First-principles data

* ZnO in I4/m, (110) surface, 5.8 Å film: DFT (PBEsol) IP 5.88 eV; vs observed: ZnO (P63mc): ionisation energy 7.7 eV (hole-blocking layer, quoted as HOMO level)